DFT results

interstitial B at the coincidence interface of tetragonal MoSi2(110) with two sheets of graphene, one solute atom in 0.71 nm², cells matched 4:13 at the surfaces, in-plane twist 13.9°, graphene strains 2.1% and 1.8%
functional: rev-vdW-DF2
remark: not checked against measurements; an idealized interface, with no sites tried inside the graphene
lowest segregation energy relative to an interstitial site in bulk MoSi2 (negative = favored): -1.48 eV